DFT results

[HSE06] monoclinic hafnium oxide, As_Hf center, charge 0, spin 1/2, about C1 symmetry, nucleus: As with 3 O at 1.79 to 1.81 Å, part of the defect and with the most spin (remark: this charge is never the stable one; the isotropic part lacks core polarization; in a test radical the isotropic part was over 25% off the all-electron value): smallest-magnitude principal value of the ⁷⁵As hyperfine tensor = 4977 MHz, intermediate-magnitude principal value of the ⁷⁵As hyperfine tensor = 4982 MHz, largest-magnitude principal value of the ⁷⁵As hyperfine tensor = 5242 MHz
[scalar-relativistic r2SCAN] pair of neutral Y and Lu atoms in vacuum, lowest of the calculated electronic states: energy separation of the two lowest-lying electronic configurations found at an internuclear distance of 2.6 Å = 0.23 eV
[PBE0-D3(BJ) on r2SCAN+rVV10 geometries] amorphous Al2SiO5, reaction Al-O + HF → Al-F + H-O of one molecule with one Al-O bond, at one 1.72 Å bond picked for a low transition state, with the attacked Al bonded to 4 O, and the leaving O to 1 Si and 1 Al at an angle of 121° to the bond (remark: barely checked against measurements; a learned potential made the glass; probably about 0.2 eV too low, to judge by coupled cluster on molecules; the search is unsure in glasses with a metal; the attacked bond doesn't fully break): relative TS energy ΔE_TS (w.r.t. the gas-phase reactant and guest-free glass) = -0.41 eV
[binary-encounter-Bethe (BEB) theory on Hartree-Fock orbitals with an ωB97M-V threshold] gaseous MoCl(CO)5, name: pentacarbonylchloromolybdenum (remark: not checked against measurements; Hartree-Fock's electronic state may differ from DFT's): maximum total electron ionization cross section σ_max = 20.1 Å², position of the maximum in the electron ionisation cross-section = 88 eV
[r²SCAN] amorphous In-Ga-Zn oxide (In:Ga:Zn = 2:1:1), In atom (with a share of the trapped electrons; neighbours O at 2.18, 2.20, 2.22 and 2.23 Å; nearest metal In at 3.09 Å; 2.04 Å from the defect) at an O vacancy (charge 0; the missing O was bonded to 3 In and 1 Zn; nearest metals In at 1.8 Å, In at 2.0 Å, Zn at 2.1 Å, In at 2.6 Å and Ga at 3.3 Å) (remark: not checked against measurements; a learned potential made the glass; with the core hole its sign may differ): In 1s binding energy shift without final-state effects, relative to the In average in the defect-free film = 0.56 eV, ΔE_B(In 1s, initial state) with respect to the same site in the defect-free cell = 0.20 eV
[RPA on r2SCAN's orbitals] Al_i in amorphous MgSiO3, charge q = +3, average of all cells (remark: not checked against measurements; a learned potential made the glass; a lower path may be missing; from 1 of 2 cells): shift relative to r2SCAN in the migration barrier over 10 Å from the lowest site = -0.04 eV
[optB88-vdW//rev-vdW-DF2] cyclo-C(CH2CH3)CH2CH2CH2CH2CH adsorption structure on Mo(110) (remark: the same calculation in rev-vdW-DF2 missed its lab check): surface binding energy of the adsorbate, E_b (negative if bound) = -1.52 eV, formation energy relative to CH4(g) and H2(g) = 4.80 eV
[LDA on r2SCAN geometries] InP (space group F-43m), slip by 1/2[1-10] on (110) (remark: not checked against measurements): unstable stacking fault energy γ_usf with relaxation only normal to the slip plane = 1178 mJ/m²
[B2GP-PLYP-D3(BJ)//ωB97X-D3(BJ)] dissociation of an isolated AlCl2 molecule into AlCl and Cl⁻ upon capture of a free electron (remark: not checked against measurements): 0 K thermochemical threshold energy = -0.52 eV
[r²SCAN] intact Zn–O bond near the amorphous HfO2/amorphous InGaZn4O7 interface, 0.2 Å into the amorphous HfO2 from interface 1, total charge 0, reaction: among the atoms of Zn-O + HF, a step that breaks Zn-O, Zn-O, Hf-O, Hf-F, Hf-O, Hf-O, Hf-F, Hf-O and O-H and forms Ga-O, Hf-O, Hf-O, Hf-O, Hf-F, Hf-F and O-H (remark: one path at one site in one model; not checked against measurements): energy change of the reaction (products minus reactants) = 0.37 eV
[a collision-limit estimate on r2SCAN-D4//PBE0-D3(BJ)] gas-phase reaction AsEt → As + Et (remark: not checked against measurements): log10 of the upper limit to the high-pressure-limit rate constant (s⁻¹) at 200 °C = -6.7, log10 of the upper limit to the high-pressure-limit rate constant (s⁻¹) at 300 °C = -2.7, log10 of the upper limit to the high-pressure-limit rate constant (s⁻¹) at 400 °C = 0.2
[r²SCAN] non-crystalline In–Ga–Zn oxide with [In]:[Ga]:[Zn] = 1:3:2, O atom (bonded to 1 In and 3 Ga at 1.94 to 2.23 Å), undefected host, quenched structure no. 3 (remark: such values missed their lab check; a learned potential made the glass; the sign means little, as η is near 1): ¹⁷O QCC (C_Q) = -1.89 MHz, quadrupole asymmetry parameter η = 0.93
[rev-vdW-DF2 on r2SCAN+rVV10 geometries] Cr adatom on a free-standing 1T-HfS2 monolayer containing a single top-layer S vacancy (remark: not checked against measurements; assumes that the spin changes freely): activation energy for passing through the sheet from above, starting from the landing site = 1.86 eV, E_a for penetration of the sheet from below, from the landing site = 1.86 eV
[ωB97M-V/SMD//B3LYP-D4] the aqueous oxidation of the In-P bond of In(OH)2(H2O)-PH2 (a cluster model of InP) by H2O2 with H3O⁺, 3 further explicit waters, etchant at 1 mol/L, its parts already together, multistep oxidation (remark: this method missed its lab check; includes the metal's uptake of water; the metal may hold too few waters): E_el(reactant complex) − E_el(separated reactants) = -128.8 kJ/mol, electronic energy of the first intermediate relative to the separated reactants (with the bond whole and no new group other than water on the metal after the oxidant has split) = -424.6 kJ/mol, electronic energy of the second intermediate relative to the separated reactants (with the bond whole and a new group other than water on the metal after the oxidant has split) = -428.1 kJ/mol, electronic energy of the third transition state (formation of the In–O bond) with respect to the isolated reactants = -408.9 kJ/mol, electronic energy of the third intermediate relative to the separated reactants (with the bond whole and a new group other than water on the metal after the oxidant has split) = -426.7 kJ/mol, ΔE_el(separated reactants → TS4, In–P scission) = -409.9 kJ/mol
[LDA] P42/nmc-phase Hf0.5Zr0.5O2 whose cation sites are 9.38% Pb and whose O sites are 4.69% vacant, the vacancies compensating the dopant, 0 GPa, Zr15Hf14Pb3O61 quasirandom supercell, single configuration (remark: the same calculation in r2SCAN+rVV10 missed its lab check; the tetragonal cell is distorted, and is tetragonal only on average): orientationally averaged static dielectric constant, clamped cell = 29.4, lowest eigenvalue of the clamped static dielectric tensor = 25.5, intermediate principal value of the clamped static dielectric tensor = 29.5, maximum principal value of the clamped static dielectric tensor (constant strain) = 33.1
[r2SCAN+rVV10] bare Si(100) in the p(2×2) buckled-dimer reconstruction, reaction Ge2H6 → GeH2(GeH3)* + H*, cell footprint 1.18 nm² (remark: this method missed its lab check on barriers; a lower path may exist): ΔE‡ (from the adsorbed state) = 0.19 eV, TS energy relative to separated reactants = -0.52 eV